With DFT (r2SCAN), we obtain for the (001) face of Sr2P [Fd-3m] (9.3 Å thin film) a work function φ of 2.66 eV.

With DFT (r2SCAN), we obtain for a neutral Ir antisite on the Mg site (site 1 of 3) in CaMg4Ir [Pmma] (24-atom host supercell) a maximum host-atom displacement of 0.201 angstrom.

Calculations on In substituting for Mg in Mg2Fe3P [R-3m] (25% In) with DFT (LDA) (remark: not the ground state) yield a DOS near EF (about ±0.4 eV) of 0.791 states/eV per atom, a near-EF spin polarization of -30.91 %, a total magnetic moment per cell of 8.263 μB and a maximum local spin moment of 1.435 μB.

Calculations on the (10-10) surface of CaLa2Ag6 [P6/mmm] (14.3 Å film) with vdW-DF-cx yield a DOS near EF (about ±0.2 eV) of 0.760 states/eV per atom.

With DFT-PBEsol, we obtain for the (100) face of UOSe (uranium oxide selenide) [P4/nmm] (5.7 Å thin film) a net magnetic moment μ of 0.67 μB/atom.

With HSE12s+SOC, we obtain for the (100) surface of Zr2PdH2 [I4/mmm] (9.5 Å film) a computed energy gap of 0.00 eV.

Calculations on the (100) face of ZrCoBC [P4/nmm] (10.1 Å thin film) with optB86b-vdW yield a computed energy gap of 0.00 eV.

With hybrid DFT (HSE06), we obtain for P substituting for Se (site 2 of 4) in Zn7S3Se4 [R3m] (1 in 12) a computed ε(lowest unoccupied) − ε(highest occupied) of 0.000 eV.

Calculations on As substituting for Pt in fluorite-type PtAl2 [Fm-3m] (1 in 16) with DFT-PBEsol yield a DOS near EF (about ±0.4 eV) of 0.364 states/eV per atom.

Calculations on TiCoSn [Pnma] with DFT-PBEsol yield an E_form of -0.40 eV per atom.

With hybrid DFT (HSE06), we obtain for the neutral Se vacancy (next to 3 Pt) in TaPtS2Se2 [P3m1] (relative to the pure elements, supercell of 24 atoms) (remark: doubtful: it includes the strain energy of another functional's geometry) a formation enthalpy of 1.73 eV.

With vdW-DF2, we obtain for the (10-10) face of Ir2B3 [P63/mmc] (10.7 Å thin film) a DOS near EF (about ±0.2 eV) of 0.259 states/eV per atom.

With TM, we obtain for the (110) face of ScPd6Ga2 [C2/m] (7.7 Å thin film) a work function φ of 4.61 eV.

With DFT-PBEsol, we obtain for a Mo-on-Rh substitution in L12 VRh3 (1-in-24 replacement) a DOS near EF (about ±0.4 eV) of 0.768 states/eV per atom.

Calculations on the (11-20) face of Mn2Fe5Co [R3m] (4.8 Å thin film) with DFT-PBEsol (remark: doubtful) yield a DOS near EF (about ±0.2 eV) of 1.155 states/eV per atom, a near-EF spin polarization of -27.21 % and a maximum local spin moment of 3.366 μB.

Calculations on the (100) face of Cd5S3Te2 [Imm2] (8.6 Å thin film) with MS-B86bl (remark: doubtful: it includes the strain energy of another functional's geometry) yield a γ_surf of 0.19 J/m².